First-principles data

* beta-Si3N4 (P63/m), Mg on Si's site next to interstitial H, charge 0, spin 1/2, about Cs symmetry, nucleus: N with 3 Si at 1.74 to 1.77 Å, 2.83 Å from the atom with the most spin, mean of 2 alike: PBEsol on HSE06 geometries a$_{iso}$(¹⁴N) 4.21 MHz, dipolar hyperfine coupling T of ¹⁴N (A∥ = A$_{iso}$ + 2T) 5.26 MHz, ¹⁴N nuclear quadrupole coupling constant -1.30 MHz, atomic spin population (Voronoi partitioning) 0.100 electrons